Computed values

We ran r2SCAN with HSE06 band edges on Cr on La's site in hexagonal La2O3 (space group P-3m1) (remark: a charge may not be stable; this method missed its lab check on levels) and found that its zero-phonon line for hole capture in charge state 0 is 3.12 eV, its relaxation energy E_rel (hole capture, initial charge 0) is 1.35 eV, its average phonon energy ⟨ħω⟩ for hole trapping at a defect of charge 0 is 64 meV, its lower bound to the Huang-Rhys S factor for hole capture at a centre in charge state 0 is 21.2, its classical nonradiative hole-trapping barrier (defect charge 0 before capture) is 0.58 eV and its luminescence band width at 300 K for capture of a hole by the defect with charge 0 is 0.75 eV.

When the reaction Al* + 3 F* + HCl(g) → Al vacancy + AlF2Cl(g) + HF(g) at a top Al atom (originally bonded to 2 O and 2 F) on amorphous Al2O3 with 7.2 F per nm² (1.11 nm² cell) is calculated with HSE06-D3(BJ)//r2SCAN+rVV10 (remark: r2SCAN+rVV10 missed its lab check on which materials etch; one patch of a glass that a learned potential made; the surface is metastable, as it has a lower form), the total reaction energy per atom removed is 3.37 eV.